Computed values

Calculations on C2H2_ads on iridium (211) with optB88-vdW//rev-vdW-DF2 (remark: the same calculation in rev-vdW-DF2 missed its lab check on binding energies) yield a harmonic ΔG_ads at 200 °C, 10 Pa of -1.92 eV, a harmonic ΔG_ads at 300 °C, 10 Pa of -1.65 eV and a harmonic ΔG_ads at 400 °C, 10 Pa of -1.39 eV.
With RPBE//rev-vdW-DF2, we obtain for MoI3_ads on molybdenum (321) (remark: the same calculation in rev-vdW-DF2 missed its lab check on binding energies; a bond is so stretched that an adsorbate may be little more than its pieces; some starts fell apart, so it may be short-lived) a harmonic ΔG_ads at 200 °C, 10 Pa of -4.82 eV, a harmonic ΔG_ads at 300 °C, 10 Pa of -4.53 eV and a harmonic ΔG_ads at 400 °C, 10 Pa of -4.24 eV.
Calculations on PF3 adsorbed on the Si-terminated (10-11) surface of hexagonal MoSi2 with rev-vdW-DF2 (remark: this method missed its lab check on binding energies) yield a harmonic ΔG_ads at 200 °C, 10 Pa of 0.23 eV, a harmonic ΔG_ads at 300 °C, 10 Pa of 0.49 eV and a harmonic ΔG_ads at 400 °C, 10 Pa of 0.74 eV.
Calculations on adsorbed Cl atom on Al3Sc(111) with mixed Al–Sc termination with r²SCAN+rVV10//rev-vdW-DF2 (remark: the same calculation in rev-vdW-DF2 missed its lab check on binding energies) yield a harmonic ΔG_ads at 200 °C, 10 Pa of -3.10 eV, a harmonic ΔG_ads at 300 °C, 10 Pa of -2.90 eV and a harmonic ΔG_ads at 400 °C, 10 Pa of -2.70 eV.
With rev-vdW-DF2, we obtain for AlH2I on the Al/Rh-terminated (110) surface of RhAl (remark: this method missed its lab check on binding energies; a bond is so stretched that an adsorbate may be little more than its pieces; some starts fell apart, so it may be short-lived) a harmonic ΔG_ads at 200 °C, 10 Pa of -1.98 eV, a harmonic ΔG_ads at 300 °C, 10 Pa of -1.74 eV and a harmonic ΔG_ads at 400 °C, 10 Pa of -1.49 eV.
Calculations on SiI3OC(CH3)(CHC(CH3)(O)) adsorbed on Co/Si-terminated CoSi(100) with r²SCAN+rVV10//rev-vdW-DF2 (remark: the same calculation in rev-vdW-DF2 missed its lab check on binding energies; a lower, chelated state may have been missed; the slab's lower magnetic state isn't used) yield a harmonic ΔG_ads at 200 °C, 10 Pa of -1.43 eV, a harmonic ΔG_ads at 300 °C, 10 Pa of -1.10 eV and a harmonic ΔG_ads at 400 °C, 10 Pa of -0.77 eV.
With r²SCAN+rVV10//rev-vdW-DF2, we obtain for EtCpH adsorbed on Al/Co-terminated CoAl(110) (EtCpH: 1-ethylcyclopentadiene) (remark: the same calculation in rev-vdW-DF2 missed its lab check on binding energies; the slab's lower magnetic state isn't used) a harmonic ΔG_ads at 200 °C, 10 Pa of -0.93 eV, a harmonic ΔG_ads at 300 °C, 10 Pa of -0.63 eV and a harmonic ΔG_ads at 400 °C, 10 Pa of -0.32 eV.
With RPBE//rev-vdW-DF2, we obtain for MeCpH adsorbed on Rh(211) (MeCpH: 1-methylcyclopentadiene) (remark: the same calculation in rev-vdW-DF2 missed its lab check on binding energies) a harmonic ΔG_ads at 200 °C, 10 Pa of 0.01 eV, a harmonic ΔG_ads at 300 °C, 10 Pa of 0.29 eV and a harmonic ΔG_ads at 400 °C, 10 Pa of 0.58 eV.